First-principles data

hexagonal close-packed rhenium, dilute Si solute by r2SCAN (remark: it replaces Re) → ΔH_sol (elemental solute reference) -0.09 eV, enthalpy of solution at saturation 0.67 eV, solute relaxation volume -1.7 Å³ per solute atom, vacancy–solute binding energy at the most strongly binding neighbor site 0.30 eV
LaLuxSc1−xO3 (x = 0.875) (Pnma), random alloy by r2SCAN → volume per atom 14.5 A^3/atom
Mn3Fe8Si5 (Pm-3m), neutral missing Mn atom, manganese-rich environment by r2SCAN (remark: ends as Fe on Mn's site beside a vacancy of Fe) → formation energy without structural relaxation 2.17 eV, change in net magnetic moment 7.3 μB
diamond (carbon), Bi at a substitutional site by HSE06 → trap level Et − Ev (0/1+) 4.58 eV, trap depth Ec − Et (0/1+) 0.72 eV
rutile tin(IV) oxide (P42/mnm), Al dopant on a Sn site by HSE06 → total spin moment for q = +1 2 μB, total spin moment for q = 0 1 μB, total spin moment for q = -1 0 μB
K3Na2SnP3 (Cmce), K on the Na site, on the 8d position, fractional coordinates 0.24, 0, 0 by r2SCAN+rVV10 with HSE06 band edges → unpaired electron number in the q = +1 state 1, unpaired electron number in the q = 0 state 0.00
ordered Hf0.5Zr0.5O2 (Pc), Mg dopant on a Hf site, chemically ordered alloy by HSE06 → trap level Et − Ev (2-/1-) 1.07 eV, trap depth Ec − Et (2-/1-) 4.51 eV
alpha-quartz SiO2 (P3221), Ga on Si's site next to N on O's site by r2SCAN → trap level Et − Ev (0/1+) 0.83 eV, trap level Et − Ev (1-/0) 2.08 eV, trap level Et − Ev (2-/1-) 4.55 eV